Simulation summary

tetragonal Ti<sub>2</sub>NbCN<sub>2</sub> [#107] by DFT-PBEsol -> elastic constant C33 610.2 GPa, elastic constant C44 162.2 GPa, Poisson's ratio (Hill average) 0.226, longitudinal speed of sound in a polycrystal 9.409 km/s, transverse speed of sound in a polycrystal 5.599 km/s, elastic Debye temperature 858.5 K
BeHg4Se5 [I-4] by DFT-PBEsol -> elastic constant C33 71.90 GPa, elastic constant C44 26.91 GPa, Poisson's ratio (Hill average) 0.349
tetragonal MgAg<sub>2</sub>SiTe<sub>4</sub> [#121] by DFT-PBEsol -> elastic constant C33 56.00 GPa, elastic constant C44 19.61 GPa, Poisson's ratio (Hill average) 0.363, longitudinal speed of sound in a polycrystal 3.506 km/s, transverse speed of sound in a polycrystal 1.626 km/s, elastic Debye temperature 174.6 K
hexagonal Nb<sub>4</sub>AlC<sub>2</sub>As [#187] by DFT-PBEsol -> elastic constant C33 306.4 GPa, elastic constant C44 164.1 GPa, Poisson's ratio (Hill average) 0.241, longitudinal speed of sound in a polycrystal 7.043 km/s, transverse speed of sound in a polycrystal 4.116 km/s, elastic Debye temperature 561.0 K
hexagonal Y<sub>10</sub>Ga<sub>3</sub>As<sub>3</sub> [#189] by DFT-HSE06 -> elastic constant C33 116.1 GPa, elastic constant C44 44.43 GPa, Poisson's ratio (Hill average) 0.206
tetragonal Mg<sub>2</sub>Zr<sub>2</sub>Zn [#139] by DFT-HSE06 -> elastic constant C33 87.83 GPa, elastic constant C44 43.74 GPa, Poisson's ratio (Hill average) 0.324, longitudinal speed of sound in a polycrystal 4.723 km/s, transverse speed of sound in a polycrystal 2.412 km/s, elastic Debye temperature 293.1 K
tetragonal Ir<sub>2</sub>Zn<sub>2</sub>B [#127] by DFT-PBEsol -> elastic constant C33 310.1 GPa, elastic constant C44 61.11 GPa, Poisson's ratio (Hill average) 0.350, longitudinal speed of sound in a polycrystal 4.879 km/s, transverse speed of sound in a polycrystal 2.343 km/s, elastic Debye temperature 332.0 K
tetragonal BaZn<sub>3</sub>Ga [#107] by DFT-PBEsol -> elastic constant C33 70.99 GPa, elastic constant C44 32.67 GPa, Poisson's ratio (Hill average) 0.299, longitudinal speed of sound in a polycrystal 3.688 km/s, transverse speed of sound in a polycrystal 1.974 km/s, elastic Debye temperature 237.4 K
rhombohedral Nb<sub>3</sub>Ru<sub>4</sub>Ga [#166] by DFT-PBEsol -> elastic constant C33 372.0 GPa, elastic constant C44 34.44 GPa, Poisson's ratio (Hill average) 0.417
tetragonal Ta<sub>2</sub>RuNiSn<sub>2</sub> [#122] by HSE12s -> elastic constant C33 294.3 GPa, elastic constant C44 85.96 GPa, Poisson's ratio (Hill average) 0.294, longitudinal speed of sound in a polycrystal 5.081 km/s, transverse speed of sound in a polycrystal 2.744 km/s, elastic Debye temperature 345.5 K
tetragonal ScPd<sub>14</sub>Zn [#123] by DFT-PBEsol -> elastic constant C33 233.2 GPa, elastic constant C44 86.49 GPa, Poisson's ratio (Hill average) 0.359
NbRuPt2 [P4/mmm] by DFT-PBEsol -> elastic constant C33 458.8 GPa, elastic constant C44 191.6 GPa, Poisson's ratio (Hill average) 0.273
tetragonal Sc<sub>4</sub>CS<sub>3</sub> [#139] by DFT-r2SCAN -> elastic constant C33 221.4 GPa, elastic constant C44 65.57 GPa, Poisson's ratio (Hill average) 0.207, longitudinal speed of sound in a polycrystal 7.796 km/s, transverse speed of sound in a polycrystal 4.739 km/s, elastic Debye temperature 610.8 K
tetragonal Nb<sub>2</sub>Ir<sub>9</sub>Rh [#123] by DFT-HSE06 -> elastic constant C33 604.8 GPa, elastic constant C44 257.5 GPa, Poisson's ratio (Hill average) 0.238
tetragonal TiCo<sub>2</sub>Pt [#123] by DFT-PBEsol -> elastic constant C33 383.4 GPa, elastic constant C44 191.5 GPa, Poisson's ratio (Hill average) 0.253
trigonal Ta<sub>2</sub>Mo [#164] by DFT-PBEsol -> elastic constant C33 301.0 GPa, elastic constant C44 63.51 GPa, Poisson's ratio (Hill average) 0.387, longitudinal speed of sound in a polycrystal 4.493 km/s, transverse speed of sound in a polycrystal 1.933 km/s, elastic Debye temperature 254.1 K
tetragonal Mg<sub>5</sub>Sc<sub>3</sub> [#139] by DFT-PBEsol -> elastic constant C33 58.07 GPa, elastic constant C44 51.98 GPa, Poisson's ratio (Hill average) 0.270, longitudinal speed of sound in a polycrystal 5.938 km/s, transverse speed of sound in a polycrystal 3.335 km/s, elastic Debye temperature 391.9 K
tetragonal Ta<sub>3</sub>V<sub>2</sub>C<sub>5</sub> [#139] by DFT-PBEsol -> elastic constant C33 701.8 GPa, elastic constant C44 181.3 GPa, Poisson's ratio (Hill average) 0.224, longitudinal speed of sound in a polycrystal 7.384 km/s, transverse speed of sound in a polycrystal 4.403 km/s, elastic Debye temperature 668.8 K
tetragonal Hf<sub>2</sub>Ni<sub>2</sub>AlAs [#122] by DFT-r2SCAN -> elastic constant C33 253.7 GPa, elastic constant C44 84.60 GPa, Poisson's ratio (Hill average) 0.255, longitudinal speed of sound in a polycrystal 5.211 km/s, transverse speed of sound in a polycrystal 2.987 km/s, elastic Debye temperature 386.6 K
hexagonal Ca<sub>3</sub>PdGa<sub>3</sub>Ge<sub>2</sub> [#189] by DFT-PBEsol -> elastic constant C33 126.8 GPa, elastic constant C44 60.20 GPa, Poisson's ratio (Hill average) 0.235, longitudinal speed of sound in a polycrystal 4.777 km/s, transverse speed of sound in a polycrystal 2.812 km/s, elastic Debye temperature 342.9 K
trigonal PdNiIn<sub>2</sub>Bi [#156] by DFT-PBEsol -> elastic constant C33 102.7 GPa, elastic constant C44 25.57 GPa, Poisson's ratio (Hill average) 0.397, longitudinal speed of sound in a polycrystal 3.450 km/s, transverse speed of sound in a polycrystal 1.427 km/s, elastic Debye temperature 176.5 K
tetragonal Hf<sub>2</sub>NbC<sub>3</sub> [#139] by DFT-PBEsol -> elastic constant C33 621.4 GPa, elastic constant C44 187.1 GPa, Poisson's ratio (Hill average) 0.197, longitudinal speed of sound in a polycrystal 6.986 km/s, transverse speed of sound in a polycrystal 4.291 km/s, elastic Debye temperature 619.8 K
tetragonal Mn<sub>5</sub>ZnGa<sub>4</sub> [#123] by DFT-PBEsol -> elastic constant C33 176.9 GPa, elastic constant C44 106.5 GPa, largest spin moment on one atom 2.517 μB, Poisson's ratio (Hill average) 0.273, longitudinal speed of sound in a polycrystal 5.549 km/s, transverse speed of sound in a polycrystal 3.101 km/s
tetragonal Fr<sub>2</sub>WOCl<sub>5</sub> [#107] by DFT-PBEsol -> elastic constant C33 19.26 GPa, elastic constant C44 7.07 GPa, Poisson's ratio (Hill average) 0.283, longitudinal speed of sound in a polycrystal 1.927 km/s, transverse speed of sound in a polycrystal 1.060 km/s, elastic Debye temperature 113.2 K